Calculated properties

| crystal | case | functional | remark | orders of magnitude in uptake-rate ratio, TiN(100) over SiO2, at 150 °C | orders of magnitude in uptake-rate ratio, TiN(100) over SiO2, at 250 °C |
|---|---|---|---|---|---|
| TiN(100) (bare) versus OH-terminated a-SiO2 at 4.1 per nm² | initial uptake of bis(ethylbenzene)molybdenum after the inhibitor acetic acid (100 Pa; a layer with a one-molecule gap in each cell wherever it stays), precursor partial pressure 10 Pa | transition-state theory on r2SCAN+rVV10 (no better than guessing on published processes) | this method missed its lab check on sticking probabilities; first steps on ideal surfaces, not a film's selectivity; one patch of a glass that a learned potential made; the slab has a lower form; this approach missed its lab check on selectivity; uptake on SiO2 is rough; uptake on TiN(100) is rough | -5.7 | -5.2 |